Computed values

Formula & Space group & Case & Functional & Acoustic-phonon contribution to the hole resistivity, to the nearest 5% [%] & Density of states effective mass m*$_{d}$ of holes from HSE06 bands [m_0] \\
\hline
K2HgO2 & I4/mmm & carriers: holes & PBEsol, with HSE06's band energies & 0.0 & 4.46 \\
MgH$_{2}$ (magnesium hydride) & I4$_{1}$/amd & carriers: holes & PBEsol, with HSE06's band energies & 25 & 1.08 \\